First-principles data

| formula | system | functional | remark | Ns↑ − Ns↓ in the atom's PAW sphere [electrons] | p-electron spin moment of the atom within its PAW sphere [electrons] | nd↑ − nd↓ in the atom's PAW sphere [electrons] |
|---|---|---|---|---|---|---|
| a-InGaZnO4 (cooling rate 3 K/ps) | Ga atom (neighbours O at 1.83, 1.88, 1.88 and 1.88 Å; nearest metal In at 3.18 Å; 2.4 Å from the defect) at interstitial H (charge 0; as H on metal; nearest metals Zn at 1.8 Å, Ga at 2.1 Å, Ga at 2.4 Å, Ga at 2.6 Å and Ga at 3.3 Å) | r²SCAN | a learned potential made the glass; the structure isn't a minimum in HSE06; this form is never the stable one in HSE06 | -0.002 | -0.005 | 0.000 |